Relaxed structures from a DFT study of an N vacancy near the interface of Si3N4 on Si(001)

They can include metastable forms and reference structures, such as a clean host or a free molecule. Learned potentials proposed many of the starting structures, and made any amorphous part.

A periodic cell (H18N71Si163, net moment 1 μB), relaxed in HSE06:
252
Lattice="11.5491 0 0 0 11.5491 0 0.5542 0.4135 28.1478" pbc="T T T"
Si 6.577 8.947 0.031
N 6.699 3.598 0.082
N 6.582 10.63 0.107
N 11.422 4.807 0.239
H 0.133 5.783 0.309
N 4.219 0.226 0.55
Si 9.74 0.416 0.752
Si 9.722 8.432 0.941
Si 9.86 4.484 1.02
Si 2.575 0.072 1.132
Si 3.401 4.106 1.311
Si 2.956 7.972 1.396
Si 5.694 11.43 1.39
Si 1.869 2.29 1.458
Si 5.758 3.862 1.525
Si 5.312 7.899 1.62
Si 9.918 2.333 2.207
Si 9.851 6.383 2.357
Si 9.682 10.194 2.448
Si 2.431 5.975 2.491
Si 2.257 9.857 2.639
Si 6.104 1.881 2.659
Si 6.035 5.93 2.65
Si 5.81 9.753 2.968
Si 0.362 2.296 3.479
Si 0.31 6.12 3.654
Si 0.159 9.952 3.744
Si 8.115 2.145 3.796
Si 8.029 6.132 3.85
Si 4.203 2.034 4.019
Si 7.919 9.902 3.977
Si 4.155 5.979 4.064
Si 3.938 9.86 4.263
Si 0.299 0.376 5.035
Si 0.279 4.143 4.996
Si 8.005 4.113 5.125
Si 0.261 7.991 5.114
Si 8.001 0.298 5.279
Si 4.108 4.009 5.294
Si 7.959 7.966 5.296
Si 4.068 7.871 5.44
Si 4.056 0.258 5.492
Si 2.11 4.082 6.527
Si 9.936 4.099 6.471
Si 9.967 0.272 6.554
Si 6.09 4.081 6.562
Si 2.079 7.922 6.633
Si 9.925 7.929 6.567
Si 2.053 0.278 6.654
Si 6.084 0.271 6.684
Si 6.049 7.939 6.671
Si 9.895 2.213 7.903
Si 2.101 5.978 7.941
Si 9.893 5.989 7.911
Si 9.922 9.857 7.933
Si 2.084 2.214 7.969
Si 6.04 2.212 7.992
Si 6.026 5.985 7.964
Si 2.109 9.849 7.972
Si 6.044 9.856 8.008
Si 4.053 2.2 9.285
Si 7.983 2.203 9.309
Si 0.218 5.973 9.336
Si 4.053 5.996 9.275
Si 7.958 5.986 9.296
Si 4.065 9.831 9.303
Si 7.979 9.823 9.327
Si 0.197 2.203 9.355
Si 0.234 9.805 9.376
Si 0.209 0.231 10.643
Si 4.052 0.234 10.596
Si 7.949 0.243 10.61
Si 4.035 4.11 10.675
Si 7.931 4.111 10.712
Si 11.759 4.105 10.749
Si 0.221 7.857 10.746
Si 4.049 7.888 10.686
Si 7.928 7.871 10.71
Si 5.988 0.257 11.916
Si 2.143 0.24 11.968
Si 5.952 4.114 12.033
Si 9.839 11.713 11.984
Si 2.15 4.109 12.101
Si 9.836 4.105 12.097
Si 9.832 7.815 12.104
Si 2.157 7.857 12.121
Si 5.961 7.861 12.076
Si 9.828 2.095 13.281
Si 5.903 2.154 13.311
Si 2.096 9.879 13.329
Si 6 9.896 13.267
Si 2.167 2.132 13.362
Si 9.814 9.785 13.357
Si 5.907 5.94 13.547
Si 9.822 5.947 13.596
Si 2.165 5.954 13.604
Si 7.867 2.039 14.534
Si 11.745 2.042 14.603
Si 4.067 10.027 14.571
Si 7.874 9.751 14.68
Si 11.726 9.79 14.711
Si 4.043 2.201 14.795
Si 7.824 5.856 14.922
Si 11.779 5.936 14.988
Si 4.046 5.932 15.112
Si 7.847 11.733 15.923
Si 4.122 8.222 15.976
Si 11.646 11.733 16.017
Si 4.013 0.28 16.128
Si 7.852 3.748 16.091
Si 11.709 3.801 16.109
Si 7.766 7.875 16.149
Si 11.843 7.987 16.242
Si 3.988 3.803 16.577
H 9.615 9.802 17.129
Si 9.684 0.674 17.279
Si 9.782 3.149 17.288
Si 9.741 8.31 17.298
Si 2.353 8.67 17.4
Si 6.022 11.698 17.389
Si 1.984 11.778 17.406
Si 5.895 8.523 17.479
Si 6.147 3.207 17.659
Si 1.788 3.295 17.742
N 6.081 10.129 18.173
N 2.096 10.233 18.256
N 6.251 1.542 18.464
N 1.61 1.627 18.484
N 2.76 7.414 18.546
N 5.625 7.371 18.755
N 9.777 3.975 18.881
H 6.374 6.695 18.864
H 11.572 7.168 18.865
H 6.817 10.095 18.887
N 6.617 4.317 18.962
N 1.311 4.497 18.954
N 3.991 5.071 19.449
Si 4.156 6.804 19.425
N 11.115 9.854 19.433
Si 9.916 11.12 19.39
Si 1.338 7.307 19.523
Si 9.806 8.68 19.611
Si 8.195 4.038 19.678
Si 11.301 4.223 19.769
Si 1.226 10.122 19.783
Si 0.758 1.342 20.046
N 8.737 10.04 20.109
N 10.65 0.835 20.22
Si 6.372 1.673 20.227
Si 5.34 4.279 20.212
Si 2.443 4.864 20.274
H 10.028 1.613 20.406
N 1.615 8.702 20.541
N 7.782 2.598 20.619
N 5.062 2.683 20.715
N 0.465 2.896 20.661
N 1.708 6.304 20.806
N 1.567 11.507 20.793
H 3.971 10.214 20.866
N 9.26 7.724 20.975
H 6.089 8.657 21.014
N 8.348 5.022 21.089
N 4.124 7.121 21.205
N 10.908 5.035 21.278
N 5.947 0.548 21.517
Si 2.547 7.681 21.523
Si 8.314 9.177 21.578
N 5.735 5.064 21.701
H 6.462 5.763 21.652
Si 9.549 6.116 21.694
N 6.59 9.211 21.705
N 3.037 4.333 21.828
N 3.958 10.357 21.875
Si 11.199 3.454 22.046
Si 8.249 3.567 21.998
Si 4.84 1.774 22.173
Si 2.617 11.426 22.218
Si 4.229 5.65 22.254
Si 5.664 10.549 22.285
N 3.128 1.528 22.367
N 9.73 2.75 22.378
H 11.532 8.653 22.447
H 10.936 11.537 22.744
Si 2.442 3.051 22.84
N 11.244 7.88 23.032
N 2.363 7.989 23.114
N 0.757 2.993 23.219
N 8.913 9.482 23.212
N 9.183 6.377 23.425
N 7.934 3.761 23.708
N 8.164 0.895 23.824
N 5.39 2.018 23.837
Si 9.754 8.026 23.814
N 2.028 10.753 23.761
N 10.813 11.468 23.752
Si 9.044 2.364 23.889
Si 1.045 7.347 23.92
N 4.135 5.858 23.971
N 6.003 10.784 23.999
N 1.264 5.706 24.108
Si 9.161 11.026 24.14
H 4.375 7.864 24.298
Si 2.609 9.178 24.295
Si 6.539 0.848 24.431
N 3.007 3.448 24.387
Si 8.297 5.275 24.501
H 0.515 5.223 24.599
N 4.246 8.791 24.693
Si 0.712 11.441 24.705
Si 11.904 2.667 24.837
Si 2.719 5.106 24.773
N 6.931 6.205 24.956
N 10.197 2.447 25.073
Si 4.391 2.747 25.106
Si 5.375 5.565 25.122
N 1.35 8.363 25.3
Si 5.519 9.725 25.285
N 1.228 1.37 25.439
N 10.044 8.328 25.532
N 8.751 10.775 25.81
N 11.866 3.983 25.93
N 5.079 4.087 25.93
N 9.028 4.822 26.034
N 11.803 10.638 26.096
N 6.566 0.987 26.172
Si 11.608 8.963 26.226
N 3.863 1.623 26.292
Si 10.218 3.647 26.267
N 6.941 8.787 26.29
Si 8.778 9.169 26.325
N 2.645 5.209 26.51
Si 6.669 7.026 26.492
N 4.766 10.527 26.549
N 5.072 6.492 26.627
Si 2.223 1.498 26.84
Si 5.043 0.592 26.982
H 3.984 10.044 26.965
Si 8.007 11.903 26.994
Si 1.34 4.344 27.239
Si 4.229 5.075 27.187
H 10.153 3.23 27.667
Si 8.501 5.062 27.702
N 7.73 6.574 27.72
N 9.077 1.264 27.84
Si 12.007 10.962 27.779
N 1.778 2.814 27.922
N 2.096 11.639 27.886
H 8.356 7.31 28.033
N 8.846 8.971 28.036
N 11.599 9.168 27.99
H 7.466 3.026 28.09
H 3.09 8.424 28.118

A periodic cell (H36N143Si326, net moment 1 μB), relaxed in HSE06:
505
Lattice="11.5491 11.5491 0 -11.5491 11.5491 0 0.5542 0.4135 28.1478" pbc="T T T"
Si -4.98 8.943 0.023
Si 6.567 8.952 0.042
N 6.873 15.083 0.026
N -4.955 10.628 0.124
N 6.541 10.637 0.109
N -4.85 15.147 0.096
N -0.184 16.557 0.104
N -0.066 4.799 0.262
H 0.201 5.773 0.324
H 0.041 17.53 0.262
N 4.049 15.52 0.463
N -7.338 11.76 0.558
N 4.165 11.788 0.573
Si -1.833 12.006 0.794
Si 9.734 11.968 0.766
Si -1.835 19.993 0.948
Si -1.643 4.501 1.013
Si -1.822 8.465 0.96
Si -1.661 16.082 0.994
Si -8.985 11.566 1.128
Si 2.49 15.063 1.142
Si 2.558 11.581 1.249
Si 5.653 15.374 1.204
Si 3.402 4.05 1.325
Si 2.929 7.88 1.395
Si -5.865 11.411 1.403
Si 5.655 11.433 1.403
Si 2.849 19.363 1.356
Si 1.864 2.241 1.473
Si -5.791 15.388 1.543
Si -6.31 7.857 1.566
Si 5.291 7.879 1.615
Si -1.655 2.346 2.204
Si -1.556 13.908 2.227
Si 2.158 17.278 2.345
Si -1.721 6.386 2.356
Si -1.745 17.938 2.378
Si -5.622 5.829 2.503
Si 2.403 5.901 2.499
Si -1.895 10.208 2.479
Si 9.663 10.195 2.459
Si 2.213 9.74 2.632
Si -9.341 9.755 2.597
Si 5.989 13.491 2.568
Si -5.427 13.405 2.671
Si 2.287 13.416 2.71
Si -5.546 17.461 2.661
Si -5.789 9.699 2.943
Si 5.772 9.736 2.963
Si 0.332 2.272 3.481
Si 0.279 6.089 3.666
Si 8.019 13.722 3.728
Si 0.221 17.64 3.699
Si 0.134 21.471 3.745
Si -3.623 6.074 3.766
Si 0.125 9.92 3.776
Si -3.41 13.686 3.802
Si 0.227 13.729 3.798
Si 4.004 17.36 3.881
Si -3.563 17.663 3.861
Si -3.683 9.871 3.97
Si 7.881 9.887 3.969
Si -7.339 13.546 4.021
Si 4.125 5.941 4.071
Si 4.162 13.526 4.062
Si -7.667 9.784 4.228
Si 3.901 9.812 4.26
Si 0.267 0.35 5.031
Si 0.251 4.114 5.002
Si -3.589 4.102 5.106
Si 0.224 7.954 5.13
Si -3.571 15.645 5.143
Si 0.211 15.694 5.115
Si 0.208 19.519 5.135
Si -3.654 7.904 5.244
Si 0.197 11.805 5.208
Si 7.936 11.856 5.234
Si 7.922 7.954 5.299
Si -3.587 11.817 5.279
Si -7.462 15.52 5.3
Si 4.077 15.522 5.302
Si 3.985 19.288 5.312
Si 4.038 7.834 5.446
Si -7.535 11.743 5.461
Si 4.048 11.739 5.524
Si -1.654 4.076 6.456
Si 2.086 4.056 6.528
Si -1.69 7.879 6.545
Si 9.911 11.814 6.518
Si -1.679 15.638 6.54
Si -5.585 7.869 6.594
Si 2.051 7.897 6.642
Si -1.683 11.741 6.644
Si -9.523 11.8 6.643
Si -5.488 15.603 6.572
Si 2.092 15.614 6.566
Si 6.053 15.617 6.557
Si 2.057 19.428 6.607
Si -1.672 19.464 6.581
Si 6.018 7.914 6.679
Si -5.514 11.787 6.667
Si 2.046 11.787 6.703
Si 6.061 11.778 6.703
Si -1.689 2.192 7.888
Si -1.691 5.957 7.907
Si 2.08 5.953 7.946
Si -9.458 9.815 7.948
Si 9.879 9.854 7.923
Si -1.702 13.726 7.938
Si -1.7 17.536 7.949
Si 2.064 2.186 7.965
Si -5.554 5.964 7.957
Si 6.002 5.962 7.972
Si -5.559 9.795 7.957
Si -1.697 9.776 7.968
Si 2.091 9.81 8.002
Si 6.027 9.824 8.026
Si -5.543 13.725 7.99
Si 2.064 13.739 7.995
Si 6.012 13.739 7.986
Si 2.081 17.515 7.96
Si 0.169 2.181 9.338
Si -3.623 5.968 9.292
Si 0.191 5.952 9.329
Si 4.032 5.978 9.281
Si -7.511 9.808 9.289
Si -3.642 9.767 9.328
Si 4.049 9.805 9.323
Si 7.958 9.803 9.342
Si -7.522 13.729 9.287
Si -3.612 13.725 9.326
Si 4.037 13.732 9.298
Si 7.954 13.735 9.302
Si -3.628 17.524 9.322
Si 0.194 17.51 9.346
Si 4.035 17.532 9.284
Si 0.209 21.337 9.349
Si 0.196 9.769 9.38
Si 0.167 13.726 9.366
Si 0.195 0.211 10.626
Si -7.514 11.76 10.589
Si -3.637 11.753 10.605
Si 0.185 11.751 10.645
Si 4.037 11.765 10.605
Si 7.928 11.78 10.612
Si -3.64 4.094 10.707
Si 0.19 4.084 10.739
Si 4.017 4.092 10.678
Si -3.655 7.84 10.724
Si 4.035 7.866 10.7
Si 7.907 7.86 10.73
Si -3.647 15.64 10.724
Si 4.019 15.646 10.682
Si 0.201 19.401 10.743
Si 4.032 19.425 10.689
Si 0.202 7.83 10.752
Si 0.188 15.637 10.753
Si -5.583 11.79 11.919
Si 5.974 11.795 11.922
Si -1.737 11.692 11.977
Si 9.828 11.701 11.973
Si -9.423 11.777 11.957
Si 2.123 11.773 11.968
Si -5.619 15.652 12.043
Si 5.938 15.653 12.037
Si -1.73 4.094 12.088
Si 2.129 4.097 12.096
Si -5.612 7.846 12.087
Si -1.737 7.803 12.104
Si 2.14 7.842 12.126
Si 5.944 7.852 12.092
Si -1.734 15.639 12.099
Si 2.132 15.647 12.1
Si -1.73 19.355 12.108
Si 2.139 19.401 12.118
Si -5.557 9.884 13.271
Si 2.088 9.868 13.334
Si 5.991 9.888 13.275
Si -1.735 13.626 13.277
Si 9.825 13.634 13.271
Si -5.655 13.691 13.314
Si 5.896 13.695 13.313
Si 2.088 21.424 13.327
Si 2.161 2.121 13.356
Si -1.742 9.773 13.358
Si 9.807 9.779 13.354
Si 2.156 13.67 13.36
Si -1.736 5.936 13.592
Si 2.153 5.943 13.605
Si 5.897 5.931 13.558
Si -1.737 17.485 13.596
Si 2.152 17.498 13.6
Si 5.895 17.479 13.554
Si -3.689 13.585 14.537
Si 7.867 13.582 14.525
Si 0.193 2.039 14.596
Si -7.49 10.029 14.566
Si 4.059 10.024 14.575
Si 0.186 13.583 14.599
Si 7.871 9.747 14.68
Si -3.678 9.751 14.679
Si 0.17 9.786 14.716
Si 0.169 21.339 14.708
Si 4.035 13.749 14.792
Si -7.512 13.75 14.794
Si -3.728 5.856 14.918
Si -3.73 17.402 14.925
Si 0.221 5.934 14.987
Si 0.221 17.481 14.985
Si 4.037 5.932 15.114
Si 4.035 17.481 15.109
Si -3.7 11.732 15.927
Si 7.85 11.732 15.918
Si -7.431 8.227 15.967
Si 4.119 8.222 15.981
Si 0.099 11.732 16.02
Si 11.645 11.735 16.013
Si 0.172 3.8 16.102
Si -3.774 7.877 16.146
Si -7.533 11.832 16.125
Si 4.012 11.832 16.126
Si -3.693 15.297 16.094
Si 0.164 15.346 16.103
Si 7.863 15.296 16.077
Si 7.768 7.874 16.151
Si 0.294 7.985 16.248
Si 0.287 19.535 16.237
Si -7.553 15.358 16.578
Si 3.992 15.359 16.572
H -1.925 9.812 17.123
H 9.614 9.807 17.128
Si -1.755 3.152 17.278
Si -1.803 8.322 17.303
Si -1.86 12.232 17.281
Si 9.686 12.229 17.277
Si -1.759 14.704 17.29
Si -1.808 19.865 17.301
Si 2.357 8.677 17.407
Si -5.523 11.705 17.392
Si 6.027 11.704 17.381
Si -9.56 11.788 17.393
Si 1.99 11.785 17.405
Si 2.349 20.228 17.385
Si -5.648 8.53 17.46
Si 5.899 8.527 17.477
Si 6.161 14.764 17.641
Si 1.808 3.309 17.737
Si -5.393 14.765 17.666
Si 1.8 14.852 17.735
N -5.466 10.131 18.17
N 6.086 10.136 18.167
N -9.449 10.242 18.244
N 2.111 10.244 18.262
N 1.623 1.638 18.473
N -5.285 13.098 18.469
N 6.271 13.101 18.45
N 1.622 13.187 18.482
N 2.763 18.973 18.529
N 2.773 7.429 18.559
N -5.911 7.371 18.727
H -5.178 6.673 18.807
N 5.638 7.386 18.764
N -1.75 3.988 18.867
N 1.335 4.516 18.949
H 6.388 6.711 18.873
H 0.039 7.195 18.884
H -4.726 10.093 18.879
H 6.824 10.102 18.879
N -1.756 15.532 18.885
N 6.64 15.881 18.937
N 1.322 16.058 18.945
H 0.03 18.728 18.862
N -4.913 15.872 18.97
Si 4.17 6.821 19.437
N -0.412 9.88 19.435
Si -1.613 11.146 19.394
Si 9.927 11.132 19.388
N 4.006 16.636 19.425
Si 4.165 18.37 19.396
N -0.423 21.415 19.429
N 4.011 5.088 19.457
Si 1.355 7.329 19.543
Si 1.347 18.869 19.515
Si -1.722 8.709 19.614
Si -1.732 20.241 19.614
Si -3.331 4.062 19.661
Si -3.335 15.595 19.687
Si -0.225 4.234 19.755
Si 1.247 10.142 19.794
Si -0.231 15.785 19.772
Si 1.239 21.685 19.774
Si 0.779 1.353 20.036
Si 0.78 12.911 20.05
N -2.789 10.069 20.118
N 8.752 10.053 20.114
N -0.877 12.41 20.22
N 10.67 12.395 20.213
Si -5.151 13.236 20.232
Si 6.399 13.238 20.211
Si -6.19 15.843 20.22
Si 5.36 15.843 20.181
Si 2.461 4.884 20.279
Si 2.461 16.432 20.257
H -1.5 13.187 20.409
H 10.052 13.174 20.407
N 1.625 20.265 20.529
N 0.49 2.908 20.649
N 1.637 8.725 20.556
N -3.736 14.154 20.63
N 7.805 14.173 20.604
N -6.459 14.247 20.724
N 5.088 14.249 20.696
N 0.494 14.465 20.668
N 1.73 6.324 20.822
N -9.957 11.52 20.786
N 1.589 11.529 20.805
N 1.727 17.869 20.797
H -7.544 10.227 20.872
H 3.981 10.236 20.881
N -2.248 7.758 20.984
H -5.41 8.671 21.036
H 6.103 8.674 21.015
N -2.275 19.284 20.98
N -3.164 5.048 21.073
N -3.179 16.577 21.1
N 4.141 7.14 21.219
N 4.141 18.705 21.169
N -0.61 5.049 21.263
N -0.621 16.599 21.283
Si 2.566 7.705 21.543
N -5.569 12.113 21.526
N 5.973 12.11 21.5
Si 2.563 19.252 21.509
H -5.041 5.781 21.593
Si -3.191 9.215 21.597
Si 8.328 9.19 21.582
Si -1.957 6.144 21.678
N -4.917 9.229 21.73
N 6.604 9.224 21.708
N -5.794 16.63 21.709
N 5.77 16.643 21.655
H -5.064 17.326 21.662
Si -1.983 17.678 21.701
N 3.061 4.351 21.832
N 3.077 15.915 21.806
N -7.56 10.378 21.88
N 3.976 10.39 21.889
Si -0.321 3.468 22.034
Si -3.268 15.121 22.012
Si 8.287 15.138 21.979
Si -0.317 15.022 22.055
Si -8.907 11.444 22.213
Si 2.643 11.468 22.232
Si -6.679 13.336 22.181
Si 4.869 13.339 22.152
Si 4.271 17.239 22.2
Si 4.251 5.667 22.264
Si -5.852 10.568 22.294
Si 5.687 10.569 22.285
N -1.789 2.756 22.355
N -8.392 13.093 22.367
N 3.156 13.119 22.361
N -1.781 14.315 22.397
H -0.012 20.207 22.438
H 0.054 8.736 22.493
H 10.945 11.534 22.739
Si 2.472 3.067 22.838
H -0.53 11.584 22.816
Si 2.487 14.65 22.835
N -0.244 7.947 23.05
N -0.292 19.439 23.035
N 2.397 8.043 23.132
N 2.383 19.58 23.098
N 0.788 3.017 23.21
N -2.575 9.536 23.227
N 8.925 9.493 23.216
N 0.805 14.581 23.227
N -2.275 6.412 23.408
N -2.35 17.939 23.434
N 10.825 11.472 23.748
N -3.581 15.328 23.723
N 7.983 15.343 23.688
Si -1.734 8.076 23.823
N -9.504 10.774 23.756
N 2.084 10.829 23.803
N -0.663 11.535 23.823
N 8.187 12.463 23.828
N -6.13 13.58 23.845
N 5.422 13.569 23.812
Si -1.782 19.588 23.819
N -3.335 12.479 23.868
Si 9.076 13.93 23.871
Si -2.455 13.95 23.92
N 4.21 17.485 23.905
Si 1.074 18.93 23.91
N 4.155 5.87 23.982
Si 1.088 7.399 23.953
N -5.507 10.809 24.005
N 6.031 10.8 24
N 1.292 5.752 24.136
Si 9.174 11.038 24.146
N 1.349 17.297 24.088
Si -2.322 11.073 24.182
H 4.404 7.892 24.294
Si 2.647 9.233 24.316
H 4.404 19.454 24.256
Si 2.633 20.757 24.289
N 3.028 3.459 24.39
Si -4.972 12.42 24.449
Si 6.563 12.41 24.434
N 3.072 15.065 24.372
Si -3.163 5.31 24.464
Si -3.232 16.842 24.517
H 0.602 16.785 24.548
H 0.533 5.271 24.611
N -7.276 8.82 24.678
N 4.277 8.809 24.709
Si 2.823 16.737 24.743
Si 0.722 22.997 24.701
Si 0.396 2.678 24.826
Si 2.74 5.117 24.786
Si 0.799 11.546 24.778
N -4.512 6.278 24.879
Si 0.418 14.295 24.854
N -1.314 2.46 25.048
Si 5.484 17.182 25.007
N -4.603 17.768 24.972
Si 5.393 5.57 25.135
N -1.287 14.067 25.091
Si -7.138 14.301 25.111
Si 4.456 14.335 25.066
N 1.393 8.424 25.329
Si -5.999 9.744 25.28
Si 5.536 9.756 25.294
N 1.366 19.941 25.294
N 1.25 1.372 25.429
N -1.448 8.396 25.547
N 1.287 13.041 25.545
N -1.502 19.889 25.537
N 8.75 10.787 25.815
N 5.217 15.686 25.783
N 0.362 3.98 25.935
N -2.736 10.826 25.857
N -6.443 15.636 25.936
N 0.372 15.638 25.914
N -2.434 4.869 25.988
N -2.505 16.394 26.059
N 0.246 22.2 26.092
Si -1.289 3.658 26.238
N 0.355 10.716 26.15
N -4.968 12.544 26.191
N 6.569 12.547 26.176
Si 0.063 20.524 26.222
N -4.556 8.82 26.273
N 6.937 8.804 26.303
Si 0.112 9.042 26.259
Si -2.726 9.213 26.349
Si 8.779 9.182 26.334
N -7.671 13.17 26.292
N 3.922 13.277 26.318
Si -1.269 15.269 26.282
Si -4.777 7.057 26.433
N 2.676 5.2 26.524
Si 6.675 7.039 26.507
N 4.737 10.579 26.524
N 2.799 16.888 26.484
N 5.188 18.067 26.55
N 5.087 6.487 26.646
N -6.754 10.524 26.556
Si -9.311 13.036 26.835
Si 2.307 13.276 26.949
H -7.539 10.034 26.961
H 4.018 10.048 26.993
Si -3.531 11.933 27.031
Si 7.995 11.906 27.003
Si -6.494 12.141 26.992
Si 5.037 12.179 26.999
Si 4.432 16.617 27.06
Si 4.255 5.06 27.203
Si 1.4 16.126 27.166
Si 1.378 4.328 27.252
H -1.418 3.215 27.626
Si -2.947 5.077 27.662
N -3.754 6.57 27.677
H -1.271 14.81 27.673
Si -3.054 16.618 27.722
N -3.815 18.135 27.738
Si 0.455 11.081 27.827
Si 0.453 22.516 27.777
N 1.792 2.79 27.928
N -9.449 11.62 27.866
N 9.065 12.808 27.858
N -2.503 12.881 27.895
N 2.069 14.748 27.947
N 8.838 8.991 28.045
N 0.058 9.259 28.024
N 2.037 11.903 28.016
N 0.042 20.722 27.988
H -3.165 7.307 28.053
H 3.061 8.363 28.117
N -2.699 8.98 28.057
H 7.74 14.525 28.111
H -4.053 14.578 28.112
H -3.186 18.868 28.051
H 3.032 19.933 28.07
